First-principles data

| Compound | Symmetry | Method | Result |
|---|---|---|---|
| Sr2IrGa3 | P6_3/mmc, hexagonal | r²SCAN | states at Fermi level with spin-orbit coupling 0.42 per eV per atom |
| Na2PuZr2S6 | C2/m, monoclinic | r²SCAN | states at Fermi level with spin-orbit coupling 0.34 per eV per atom |
| LaPt2Zn3 | C2/m, monoclinic | r²SCAN | states at Fermi level with spin-orbit coupling 0.41 per eV per atom; cohesive energy with spin-orbit coupling 3.82 eV/atom |
| La10Sn3Sb3 | P-62m, hexagonal | r²SCAN | states at Fermi level with spin-orbit coupling 0.62 per eV per atom |
| PaSc3Ru3 | R3m, rhombohedral | r²SCAN | states at Fermi level with spin-orbit coupling 0.36 per eV per atom |
| SrPdPt2Ga4 | R-3m, rhombohedral | r²SCAN | states at Fermi level with spin-orbit coupling 0.29 per eV per atom |
| Zr3Au2 | P4/mmm, tetragonal | r²SCAN | states at Fermi level with spin-orbit coupling 0.82 per eV per atom |
| AcPdScTe3 | P21/m | r²SCAN+rVV10 | states at Fermi level with spin-orbit coupling 0.05 per eV per atom |
| Ca2MgAu3Ge4 | P-4m2, tetragonal | r²SCAN | states at Fermi level with spin-orbit coupling 0.30 per eV per atom |
| CaLa5Sb6 | C2/m, monoclinic | r²SCAN+rVV10 | states at Fermi level with spin-orbit coupling 0.37 per eV per atom |
| HfZrZn2In | Amm2, orthorhombic | r²SCAN | states at Fermi level with spin-orbit coupling 0.41 per eV per atom |
| La3Pt8Ge3 | C2/m | r²SCAN | states at Fermi level with spin-orbit coupling 0.40 per eV per atom |